Simulation summary

Formula  Space group  Case  Theory  Remark  Result
CaY2Cu2Al7  R-3m  -  DFT (LDA)  -  mean density of states in a window of roughly ±0.4 eV centred on EF 0.411 states/eV per atom
ZnSnSi2O7  C2/c  Cd substituting for Zn, 1 in 4  hybrid DFT (HSE06)  -  computed largest energy gap near the Fermi level 4.761 eV; computed highest occupied to lowest unoccupied eigenvalue gap 4.761 eV
Bi2ZnCaBa  Cmc2_1, orthorhombic  (100) face, 7.1 Å slab  DFT (LDA)  -  VBM depth below vacuum 3.36 eV
CdSnO2  Pmm2  neutral Cd-on-Sn antisite (site 1 of 2), 24-atom cell, from the pure elements  rev-vdW-DF2  doubtful: a label or description may not fit the structure that was computed  E_f 1.48 eV
NbTa2CN2  P3m1, trigonal  O at the N position (next to 6 Ta), 1/8 substitution  DFT (r2SCAN)  -  mean density of states in a window of roughly ±0.4 eV centred on EF 0.340 states/eV per atom
Al2C  P6_3/mmc, hexagonal  (11-20) face, 9.3 Å slab  DFT (r2SCAN)  -  electron affinity 4.09 eV
SnNiPdZr  F-43m, cubic  -  DFT (r2SCAN)  -  ΔHf -0.59 eV/atom
InAgSe2O8  C2/m, monoclinic  -  GAM  doubtful  mh* (harmonic average over directions) 4.055 m_e
Pb3SeTe2  Immm, orthorhombic  (001) face, 20.1 Å slab  hybrid DFT (HSE06)  -  computed energy band gap 0.67 eV
FeNb8  Fmmm, orthorhombic  (010) face, 19.4 Å slab  hybrid DFT (HSE06)  -  mean density of states in a window of roughly ±0.2 eV centred on EF 0.726 states/eV per atom
TiHfSi  P4/nmm, tetragonal  (001) face, 14.5 Å slab  DFT (r2SCAN)  -  surface energy σ 2.02 J/m2
In5Ga2As3Sb4  Cm  neutral Sb-on-In antisite (site 5 of 5), 42-atom cell  PBE0  doubtful  total magnetic moment per cell 0.000 μB
CrInO2  R-3m, rhombohedral  Ni at the Cr position, 1/7 substitution  DFT (r2SCAN)  doubtful: the moment doesn't fit the electron count, so bands are partly filled on this k-mesh  total magnetic moment per cell 19.33 μB; largest atomic spin magnetic moment 2.531 μB
hexagonal VB2  -  Ta at the vanadium position, 1/8 substitution  PET-OMAD-S (machine-learned potential)  -  ΔE_sub 0.49 eV
AuMgF5  P-1, triclinic  neutral Mg vacancy defect, 28-atom supercell  HISS  -  computed largest energy gap near the Fermi level 3.226 eV; computed highest occupied to lowest unoccupied eigenvalue gap 1.020 eV; total magnetic moment per cell 2 μB; largest atomic spin magnetic moment 0.867 μB
In2PtPd  P4/mmm, tetragonal  -  r2SCAN-L  -  mean density of states in a window of roughly ±0.4 eV centred on EF 0.352 states/eV per atom; energy of mixing ΔE_mix (reference states: PdIn and PtIn, both in space group Pm-3m) -6.824 meV per atom